DFT results

crystal & space group & method & remark & result & measured \\
\hline
Ti$_{4}$La$_{3}$O$_{12}$ & Im$\bar{3}$, #204 & r2SCAN & - & ε$_{misfit}$ for the best simple lattice match to SrTiO$_{3}$(111) without symmetry breaking 0.2 % & - \\
Cu$_{2}$GeSe$_{3}$(010) covered by LiBr(100), fit 2 & - & r2SCAN+rVV10 with HSE06 band edges & - & VBO (LiBr − Cu$_{2}$GeSe$_{3}$) -2.44 eV; CBO (LiBr − Cu$_{2}$GeSe$_{3}$) 3.21 eV & - \\
F-43m ZnSe(110) on R-3m CdCN2(11-20) & - & r2SCAN+rVV10 & - & work of separation per unit area 0.847 J/m^2; smallest cross-interface atomic separation 2.03 angstrom; interface dipole 1.14 eV & - \\
Im-3m Fe(110) on Pna21 ZnSiN2(010) & - & r2SCAN+rVV10 with HSE06 band edges & this method failed a lab check: a barrier's change between two metals on one substrate & n-SBH 2.09 eV; p-SBH 2.78 eV & - \\
InSe(0001) (P6$_{3}$/mmc) covered by PbClF(001) & - & r2SCAN+rVV10 with HSE06 band edges & - & VBO (PbClF − InSe) -2.44 eV; CBO (PbClF − InSe) 0.722 eV & - \\
hexagonal CuAlO$_{2}$(10$\bar{1}$0) covered by NaCl(100) & - & r2SCAN+rVV10 with HSE06 band edges & - & VBO (NaCl − CuAlO$_{2}$) -2.04 eV; CBO (NaCl − CuAlO$_{2}$) 1.15 eV & - \\
silicon dioxide (SiO$_{2}$) & R$\bar{3}$m, #166 & r2SCAN & - & theoretical density 2.21 g/cc; energy above the convex hull of competing phases 30 meV per atom; E$_{coh}$ 6.44 eV/atom & SiO2 (amorphous, fused silica): density 2.21 g/cm³ (298 K); SiO2 (cristobalite): cohesive energy 6.3739 eV per atom \\
F-43m GaP(110) on F-43m CdTe(110) & - & r2SCAN+rVV10 with HSE06 band edges & - & VBO (GaP − CdTe) 0.375 eV; CBO (GaP − CdTe) 1.30 eV & - \\